When the band of the O-H stretch of weakly hydrogen-bonded OH bonded to Si (the higher in wavenumber of 2 such; one mode per cell) at the reacting site before the step O-HfI3* + NH3 → O-HfI2(NH2)* + HI (earlier: HfI4 binds at O-H and loses I as HI) on (101) surface of α-cristobalite SiO2 with 4.9 Q³ silanols/nm² (1.6 nm² cell) is calculated with r2SCAN+rVV10 (remark: such values missed their lab check in r2SCAN+rVV10; rough for a hydrogen-bonded group), the anharmonic frequency (Morse estimate) is 3590 cm⁻¹. When the band of the O-H stretch of hydrogen-bonded OH bonded to three Al (4 modes per cell) at the reacting site before the step O-H* + HfCl4 → O-HfCl3* + HCl on hydroxylated (1-102) face of α-Al2O3 with 4.1 singly coordinated and 4.1 multiply coordinated OH groups per nm² (1.2 nm² cell) is calculated with r2SCAN+rVV10 (remark: such values missed their lab check in r2SCAN+rVV10; rough for a hydrogen-bonded group), the anharmonic frequency (Morse estimate) is 2522 cm⁻¹. We ran r2SCAN+rVV10 on the band of the O-H stretch of hydrogen-bonded OH bonded to Si (2 modes per cell) at the reacting site after the step O-H* + MoO2Cl2 → O-MoO2Cl* + HCl on OH/Si(111) at 1 ML coverage (one OH atop each surface Si) (1.2 nm² cell) (remark: an idealized termination; the product may have lower forms; rough for a hydrogen-bonded group) and found that its anharmonic frequency (Morse estimate) is 3362 cm⁻¹. We ran r2SCAN+rVV10 on the band of the symmetric N-H stretch of weakly hydrogen-bonded NH2 bonded to Ga (4 modes per cell) at the reacting site before the step N-H* + HfCl4 → N-HfCl3* + HCl on GaN(10-10) passivated with one NH2 group on every outermost Ga and one H atom on every outermost N (1.0 nm² cell) (remark: rough for a hydrogen-bonded group) and found that its anharmonic frequency (Morse estimate) is 3225 cm⁻¹.